First-principles data

With r2SCAN+D4, we obtain for Hg5Al2Cl8 [P-1, no. 2] a density of 5.41 g/cc.
Calculations on BaRhN [P63/mmc, no. 194] (treated as non-magnetic) with r2SCAN+rVV10 yield a volume per atom of 25 Å^3/atom.
Calculations on U3CS [Cmcm, no. 63] with DFT (r2SCAN) yield an enthalpy of formation of -0.7 eV atom⁻¹.
With DFT (r2SCAN), we obtain for Y2O2S [Pnma, no. 62] a volume per atom of 16 Å^3/atom.
Calculations on LiClO4 [P-1, no. 2] with r2SCAN+rVV10 yield a theoretical smallest valence-to-conduction band separation at the same k-point of 7.06 eV.
With r2SCAN+U+rVV10, we obtain for Cs2NaCrCl6 [Fm-3m, no. 225] a density of 3.45 g/cc and a formation energy ΔEcp relative to the most competing phases of -17 meV/atom.
Calculations on Y2Ni2Pb [Cmmm, no. 65] with DFT (r2SCAN) yield a G-modulus of 31 GPa and a Young's modulus E of 82 GPa.
With DFT (r2SCAN), we obtain for Zr2Ir3PtCu2 [Cmmm] a density of 14.80 g/cc, a formation energy ΔEcp relative to the most competing phases of 14 meV/atom, an energy of cohesion of 6.47 eV atom⁻¹ and a D(EF) of 0.32 per eV per atom.
Calculations on NiCoTe2 [P-3m1, no. 164] with DFT (r2SCAN) yield a G-modulus of 37.9 GPa and a Young's modulus E of 96 GPa.
With DFT (r2SCAN), we obtain for LiAlTe2 [I-42d] an ε_elec from r2SCAN of 5.56.
Calculations on K2CdAu2(CN)6 [C2/m, no. 12] with DFT (r2SCAN) yield a density of 3.60 g/cc, a formation energy ΔEcp relative to the most competing phases of 282 meV/atom and an energy of cohesion of 4.87 eV atom⁻¹.
With DFT (r2SCAN), we obtain for ScMnCoRh [F-43m] a theoretical energy band gap of 0.0 eV.
With DFT (r2SCAN), we obtain for Mg2FeNi5B2 [P4/mbm, no. 127] a theoretical energy band gap of 0.0 eV.
Calculations on CdInAsS [R3m, no. 160] with G0W0 with the Wannier-Mott model (from r2SCAN) yield a lowest direct exciton energy (G0W0+BSE) of 0.95 eV.
Calculations on SiS2OF6 [P1, no. 1] with r2SCAN+D4, averaged at 300 K yield an average hole effective mass of 10.26 m_0.
With DFT (r2SCAN), we obtain for TcO2 [Pbcn, no. 60] a theoretical energy band gap of 0.3 eV.